Calculated properties

crystal, functional, remark, result
tetragonal InGaP2 (100) [zincblende (110)] on top of monoclinic ScAl3N4 (010) [wurtzite (11-20)], r2SCAN+rVV10, -, work per unit area to separate the interface into two free surfaces 1.21 J m⁻²; d_min (film–substrate) 1.77 angstrom; interface dipole 1.38 eV
monoclinic TaAs2 (100) on top of orthorhombic GeSe (100), r2SCAN+rVV10, this method failed a lab check: work of separation, work per unit area to separate the interface into two free surfaces 0.726 J m⁻²
stannite-type Cu2CdSnTe4 (001) on top of cubic ScNiSb (100), r2SCAN+rVV10, -, work per unit area to separate the interface into two free surfaces 1.89 J m⁻²; d_min (film–substrate) 2.55 angstrom; interface dipole 0.543 eV
vertical phosphorene/HfNI heterostructure of monolayers, HSE06 with r2SCAN's spin-orbit shift, -, calculated E_g(HfNI) 1.37 eV; calculated E_g(phosphorene) 1.55 eV
Pm-3m Ti3AlN(100) on F-43m AlSb(100), r2SCAN+rVV10 with HSE06 band edges, this method failed a lab check: a barrier's change between two metals on one substrate, n-type Schottky barrier height 0.970 eV; p-type Schottky barrier height 0.584 eV
P-4m2 InGaP2(100) [zincblende (110)] on C2/m Ga2O3(100), r2SCAN+rVV10 with HSE06 band edges, -, valence band offset ΔE_v (positive if lower in Ga2O3) 2.57 eV; conduction band offset ΔE_c (positive if lower in Ga2O3) 0.180 eV
hexagonal Nb2AlC (0001) contact to cubic KMgF3 (100), r2SCAN+rVV10 with HSE06 band edges, this method failed a lab check: a barrier's change between two metals on one substrate, n-type Schottky barrier height 2.81 eV; p-type Schottky barrier height 6.99 eV
zincblende GeSi, r2SCAN+rVV10, -, formation enthalpy 0.0 eV/atom
"tetragonal Ba2ZrO4 (110)/tetragonal MgF2 (110) heterojunction, coincidence cell 3", r2SCAN+rVV10 with HSE06 band edges, -, valence band offset ΔE_v (positive if lower in MgF2) 4.46 eV; conduction band offset ΔE_c (positive if lower in MgF2) -0.562 eV
"β-Al0.25Ga1.75O3/β-Al1.5In0.5O3, coherently strained to (001)-oriented β-Ga2O3", a dielectric-dependent hybrid + SOC, this method failed a lab check: barrier for holes, valence band offset ΔE_v (positive if lower in β-Al1.5In0.5O3) 0.291 eV
rhombohedral MgCN2 (01-12)/cubic CsPbF3 (100) heterojunction, r2SCAN+rVV10 with HSE06 band edges, -, valence band offset ΔE_v (positive if lower in CsPbF3) 0.267 eV; conduction band offset ΔE_c (positive if lower in CsPbF3) 2.53 eV
"β-In0.5Ga1.5O3/β-Al0.25In0.25Ga1.5O3, coherently strained to (−201)-oriented β-In0.5Ga1.5O3", a dielectric-dependent hybrid + SOC, -, conduction band offset ΔE_c (positive if lower in β-In0.5Ga1.5O3) 0.120 eV; calculated E_g(β-In0.5Ga1.5O3) 4.42 eV; calculated E_g(β-Al0.25In0.25Ga1.5O3) 4.64 eV